DFT results

Formula	Case	Theory	Remark	Result
hydrogen interstitial (H_i) in amorphous In-Si oxide with In:Si = 5:1	simulation cell of 155 atoms, sample ID 1	HSE06 (relaxed in HSE06)	a learned potential made the glass; the activation energy is too high, to judge by measurements on In-Ga-Zn oxides	long-range migration barrier from the lowest-energy site, charge state +1 1.18 eV
reaction AlH3(N(CH3)3)* → AlH3* + N(CH3)3* on Al-terminated RuAl(100) precovered with 13.0 F per nm²	1.07 nm² surface supercell	optB88-vdW//rev-vdW-DF2	the same calculation in rev-vdW-DF2 missed its lab check on clean surfaces' barriers; the layer rearranges into a higher form than its reference, and a lower one may exist; an adsorbed state may be short-lived; the surface itself rearranges; only an estimate, as no saddle converged	activation energy from the adsorbed reactant 1.47 eV